Formula; Case; Method; Remark; log10 of the equilibrium fractional coverage of the molecular (non-dissociated) precursor state at 250 °C, ignoring its reactions
clean Mo(110) surface; "tricarbonyl(trimethylenemethane)ruthenium adsorbed on a full inhibitor layer of 3-hexyne (bound by hexyne → C6H9* + ½ H2; 3.3 per nm²), 1.54 nm² cell, gas at 10 Pa"; transition-state theory on optB88-vdW//r2SCAN+rVV10; "not checked against measurements; with estimated vibrations"; -8.5
OCH₃-terminated α-cristobalite SiO₂(101) (4.9 OCH₃/nm²); butanethiol adsorbed, 1.63 nm² cell, gas at 10 Pa; transition-state theory on ωB97M-V//r2SCAN+rVV10; not checked against measurements; -8.5